When the reaction Zn* + 2 Cl* + 2 Hacac(g) → Zn vacancy + Zn(acac)2(g) + 2 HCl(g) at a top Zn atom (originally bonded to 4 Cl) on δ-ZnCl<sub>2</sub> cut to expose its (100) plane (1.82 nm² supercell) is calculated with rev-vdW-DF2//r2SCAN+rVV10 (remark: r2SCAN+rVV10 missed its lab check on which materials etch), the overall reaction energy per atom removed is 2.64 eV.

When the etch reaction HfF4(s) + PEt3(g) → HfF4(PEt3)(g) of crystalline HfF<sub>4</sub> (C2/c) is calculated with rev-vdW-DF2//r2SCAN+rVV10 (remark: only r2SCAN+rVV10 has a lab check's verdict), the overall reaction energy per atom removed is 1.07 eV.

We ran HSE06-D3(BJ)//r2SCAN+rVV10 on the reaction Mg* + 2 F* + 2 Ga(NMe2)3(g) → Mg vacancy + Mg(NMe2)2(g) + 2 GaF(NMe2)2(g) at a top Mg atom (originally bonded to 5 F) on MgF<sub>2</sub> (110) (1.58 nm² supercell) (remark: r2SCAN+rVV10 missed its lab check on which materials etch) and found that its overall reaction energy per atom removed is 7.36 eV.

We ran rev-vdW-DF2//r2SCAN+rVV10 on the reaction Al* + 3 F* + 3 HCl(g) → Al vacancy + AlCl3(g) + 3 HF(g) at a top Al atom (originally bonded to 3 F and 3 O) on fluorinated α-Al<sub>2</sub>O<sub>3</sub>(0001) with 10.2 F/nm² (restructured surface, 1.37 nm² supercell) (remark: r2SCAN+rVV10 missed its lab check on which materials etch; the starting site has a lower form; the surface has many rebuilt forms, and lower ones may exist) and found that its overall reaction energy per atom removed is 4.75 eV.